First-principles data

Within GGA-PBE, orthorhombic Au4PbSiP2Sb2 in Amm2 (remark: doubtful: it includes the strain energy of another functional's geometry) is found to have a mixing enthalpy with respect to Amm2 Au2PbPSb and Amm2 Au2SiPSb of 35.81 meV per atom.